Within r²SCAN, the (110) surface plane of Pd₂Nb in I4/mmm (9.4 Å thin film) is found to have an E_vac − EF of 4.70 eV. The (10-10) surface plane of SnPtMg in P-62m (17.2 Å thin film) was studied in MS-PBEl, where its E_vac − EF equals 4.39 eV. The (010) surface plane of Nb₁₁Hf in Cmmm (20.9 Å thin film) was studied in AM05, where its E_vac − EF equals 4.07 eV. Within r2SCAN+SOC, the (100) surface plane of Sc₃AsTe in P2₁/m (19.2 Å thin film) is found to have an E_vac − EF of 2.69 eV. The (100) surface plane of Sn₅Se₅S in C2/m (12.2 Å thin film) was studied in WC, where its E_vac − EF equals 5.08 eV. Within r²SCAN, the (110) surface plane of Heusler GaCo₂V (8.0 Å thin film) (remark: doubtful) is found to have an E_vac − EF of 4.74 eV. Within PBEsol, a (10-10) slab of AuIr₂Y₃Mg₃ (ca. 13 Å thick, in the ordered crystal's own setting, outermost Y sites occupied by Sc) is found to have an E_vac − EF of 3.32 eV. Within LDA, a (010) slab of ordered InP₀.₈Sb₀.₂ (~11 Å thick ({110} of the parent cubic lattice), outermost P replaced by N) is found to have an E_vac − EF of 4.76 eV. The (110) surface plane of GaPdZr₂ in P4/mmm (4.3 Å thin film) was studied in v2-sregTM, where its E_vac − EF equals 3.82 eV. The (101) surface plane of ZnRh₅W₄ in P4/mmm (8.2 Å thin film) was studied in HSE06, where its E_vac − EF equals 4.21 eV. Within HSE06, the (11-20) surface plane of Sc₂Y₃ in R-3m (3.4 Å thin film) is found to have an E_vac − EF of 3.01 eV. The (100) surface plane of GaMn₂Ge in I4mm (5.4 Å thin film) was studied in PBEsol (remark: doubtful), where its E_vac − EF equals 4.24 eV. Within r2SCAN+rVV10, the (100) surface of YNi2Al2 in I4/mmm (3.9 Å film) is found to have an E_vac − EF of 4.15 eV. Within LDA, the (001) surface plane of Ti₂Ge in I4/mmm (21.4 Å thin film) is found to have an E_vac − EF of 3.92 eV. The (11-20) surface plane of Zn₂RhBa in R3m (6.5 Å thin film) was studied in SG4, where its E_vac − EF equals 2.93 eV. Within r²SCAN, the (11-20) surface plane of InNi₂Co₂Sb in P-6m2 (8.5 Å thin film) (remark: not the ground state; doubtful) is found to have an E_vac − EF of 4.53 eV. Within HSE06, the (0001) surface plane of Al₂Ga₂Co₃ in R-3m (19.2 Å thin film) is found to have an E_vac − EF of 4.75 eV. The (10-11) surface plane of Ni₂H in P-3m1 (9.6 Å thin film) was studied in MVS (remark: doubtful), where its E_vac − EF equals 4.87 eV. The (110) surface of Y4AgAl3 in P4/mmm (5.0 Å film) was studied in EV93, where its E_vac − EF equals 2.71 eV. The (010) surface of SrPt2As2 in P21/c (8.9 Å film) was studied in r²SCAN, where its E_vac − EF equals 3.91 eV. The (100) surface plane of Nb₂TaSi₂ in P4/mbm (6.7 Å thin film) was studied in MS-B86bl, where its E_vac − EF equals 4.14 eV. The (100) surface plane of Pd₂Eu₅ in C2/c (8.2 Å thin film) was studied in PBEsol, where its E_vac − EF equals 2.46 eV. The (100) surface plane of FeRuLaSi₂ in I-4m2 (4.1 Å thin film) was studied in PBEsol, where its E_vac − EF equals 4.08 eV. Within r2SCAN+rVV10, the (100) surface plane of GaCo₃ in I4/mmm (7.2 Å thin film) is found to have an E_vac − EF of 4.45 eV.